Calculated properties

With PET-MAD-S 1.6 (machine-learned potential), we obtain for orthorhombic Cs4Mg2Zn2As3P (Fmm2, #42) a bulk modulus B of 24 GPa. With DFT-PBEsol, we obtain for tetragonal RuIr2Cu (P4/mmm, #123) a stiffness matrix element C13 of 220.3 GPa, a stiffness matrix element C33 of 392.9 GPa, a stiffness matrix element C44 of 191.3 GPa, an orientationally averaged unscreened plasma frequency of 7.090 eV, an ab-plane unscreened plasma frequency of 7.627 eV and a ħω_p,c of 5.873 eV. With DFT (LDA), we obtain for Zr2N2O (I4/mmm) a calculated lowest direct bandgap of 1.892 eV. Calculations on orthorhombic VNb (Cmmm, #65) with MS-B86bl yield an electronic density of states near the Fermi level (within about 0.2 eV) of 1.552 states/eV per atom and a mean Fermi speed of 4.140 10⁵ m/s. With mBJ, we obtain for delafossite LaCuO2 (+2% [11-20] uniaxial strain) a calculated bandgap energy of 2.7 eV. With DFT (r2SCAN), we obtain for Mg4SSeTe2 (P3m1) an average volume per atom of 29 Å^3/atom. With DFT-PBEsol, we obtain for orthorhombic Ni4AgIn (Cmmm, #65) a ρ of 9.870 g/cm3, an average nearest-neighbor distance of 2.490 Å, a cell length a of 3.889 Å, a unit-cell parameter b of 10.21 Å, a unit-cell parameter c of 3.878 Å and an average Ni-site bond length (12 nearest neighbors) of 2.608 Å. With DFT-PBEsol, we obtain for hexagonal Na2Be2PAs (P-6m2, #187) a frequency of the lowest Γ-point optical mode (negative values denote imaginary frequencies) of 82.14 cm⁻¹, a one-third of the trace of the high-frequency dielectric tensor of 7.941, an average lattice thermal conductivity at room temperature of 9.045 W m-1 K-1, a κph(300 K) perpendicular to the c axis of 12.68 W m-1 K-1, a κL along the c axis at room temperature of 1.776 W m-1 K-1 and a κl,avg (300 K, no isotope scattering) of 9.045 W m-1 K-1. With hybrid DFT (HSE06), we obtain for CsZn4BiAs2 (P4/mmm) (at 2 GPa) (remark: without LO-TO splitting) an ω_max(Γ) of 225 cm⁻¹. With rVV10, we obtain for tetragonal BiSbOS2 (P4/nmm, #129) (+3% biaxial (001) strain at constant perpendicular cell length) a calculated lowest direct bandgap of 0.413 eV. Calculations on ZrTi2AgN (P4/mmm) with PBEsol+DMFT yield a largest long-lived d-shell local moment in the paramagnetic state of 0.274 μB, a maximum equal-time d-shell moment of 1.612 μB and a quasiparticle mass enhancement 1/Z of 1.305. With hybrid DFT (HSE06), we obtain for trigonal Si5C (P3m1, #156) an electronic density of states near the Fermi level (within about 0.2 eV) of 0.016 states/eV per atom. Calculations on monoclinic scandium monogermanide (P21/m, #11) with SevenNet-0 (machine-learned potential) yield an average volume per atom of 19 Å^3/atom. Calculations on MgSn2GeO4 (I4mm) with rVV10 (remark: doubtful: the cell is unstable against strain in DFT) yield a stiffness matrix element C11 of 176.1 GPa, a stiffness matrix element C12 of -1.62 GPa, a stiffness matrix element C13 of 10.68 GPa, a stiffness matrix element C33 of 28.29 GPa and a stiffness matrix element C44 of -3.10 GPa. Calculations on tetragonal AgCuInGaTe4 (I-4, #82) with HISS+SOC yield an average volume per atom of 30 Å^3/atom. With DFT-PBEsol, we obtain for PbVO2H (P4/mmm) (remark: not the ground state; doubtful) a shear modulus (VRH average) of 60.79 GPa, a Young's modulus (Voigt–Reuss–Hill average) of 157.8 GPa, a stiffness matrix element C11 of 252.1 GPa, a stiffness matrix element C12 of 117.1 GPa, a stiffness matrix element C13 of 83.47 GPa and a stiffness matrix element C33 of 150.7 GPa.